Calculated properties

B2 NiMn (space group Pm-3m), neutral nickel-on-manganese antisite defect (Ni_Mn), cell size N_atoms = 32 by GGA-PBE => N(E) within ~0.4 eV of EF 0.742 states/eV per atom, spin polarization around the Fermi energy -40.20 %, total magnetization of the cell 66.51 Bohr magnetons, largest local spin magnetic moment μ_spin 3.535 Bohr magnetons
Ag1 Ni2 Sn1 (space group Fm-3m), copper-for-nickel substitution (Cu_Ni), substituted fraction x = 1/16 by GGA-PBE => N(E) within ~0.4 eV of EF 0.572 states/eV per atom
C1 Ge1 Sn2 (space group P-4m2) by GGA-PBE => N(E) within ~0.4 eV of EF 0.209 states/eV per atom
Li2 Na1 Te3 Tl1 (space group P4/mmm) by GGA-PBE (remark: doubtful) => N(E) within ~0.4 eV of EF 0.414 states/eV per atom